DFT results

Crystal	Space group	Functional	Remark	Result
Ca₃Hf₂O₇	Ccce, #68	DFT-HSE06	-	theoretical direct band gap 5.61 eV
BiSbTe3	R3m	DFT-HSE06	-	theoretical direct band gap 0.48 eV; theoretical fundamental gap including spin–orbit effects 0.06 eV
bayerite (aluminium hydroxide)	-	DFT-HSE06	-	theoretical direct band gap 7.59 eV
ordered BeSn₀.₅Ge₀.₅As₂	I-4, #82	DFT-HSE06	-	theoretical direct band gap 1.61 eV; theoretical density 5.05 g/cm3; formation energy with respect to competing phases 10 meV atom⁻¹
scheelite SrWO4	I41/a	DFT-HSE06	-	theoretical direct band gap 6.07 eV
Sc3VO6	Ia-3	r2SCAN+U	-	theoretical direct band gap 1.76 eV
K2NaSb	Cmcm	DFT-HSE06	-	theoretical direct band gap 0.88 eV
Sr₂NdRuO₆	P2₁/c, #14	DFT-HSE06	4f levels left out	theoretical direct band gap 2.63 eV
CuInGeSe₄	I-4, #82	r2SCAN+rVV10	-	theoretical direct band gap 1.04 eV
ordered Cs₀.₅K₀.₅OH	P2₁, #4	DFT-HSE06	-	theoretical direct band gap 5.47 eV
Ge2V2O7	C2/c	r2SCAN+U	-	theoretical direct band gap 1.96 eV
Zn₂V₃O₈	P6₃mc, #186	r2SCAN+U	-	theoretical direct band gap 0.87 eV
YSb₃S₆	P2₁/m, #11	DFT-HSE06	-	theoretical direct band gap 1.59 eV; theoretical fundamental gap including spin–orbit effects 1.53 eV
LiSiBO4	I-4	r2SCAN0	-	theoretical direct band gap 10.43 eV; theoretical density 2.82 g/cm3; formation energy with respect to competing phases -5 meV atom⁻¹
SrTi(BO₃)₂	R-3, #148	DFT-HSE06	-	theoretical direct band gap 4.96 eV
LiAs (lithium monoarsenide)	P2₁/c, #14	DFT-HSE06	-	theoretical direct band gap 1.24 eV